{"compound": "orthorhombic Nd3GaO6", "space_group": "Cmc2_1, No. 36", "method": "r2SCAN", "remark": "without LO-TO splitting", "maximum zone-center phonon frequency (no LO-TO splitting) [cm^-1]": 652}